Simulation summary

Crystal & Space group & Case & Method & Remark & Formation enthalpy [eV per atom] \\
\hline
Ta3Nb3PN5 & C2 & - & LDA & - & -1.47 \\
TiNbSi$_4$ & P2$_1$/m & - & GGA-PBE & doubtful: it includes the strain energy of another functional's geometry & -0.48 \\
In$_3$AlGa$_2$Zn$_3$O$_{12}$ & Cm & - & SevenNet-l3i5 (machine-learned potential) & - & -1.77 \\
SnGeS$_3$ & P2$_1$/c & - & optB88-vdW & doubtful: it includes the strain energy of another functional's geometry & -0.53 \\
In$_2$TeSe & R3m & 2D sheet, 1 layer & LDA & - & -0.35 \\
Cr$_2$MoSi & Ama2 & - & GGA-PBE & - & -0.28 \\
Ga$_3$AlAs$_4$ & Cm & - & PBEsol+D3(BJ) & doubtful: it includes the strain energy of another functional's geometry & -0.28 \\
In$_6$Ga$_2$BAl$_3$Sb$_{12}$ & P1 & - & GGA-PBE & doubtful: it includes the strain energy of another functional's geometry & -0.04 \\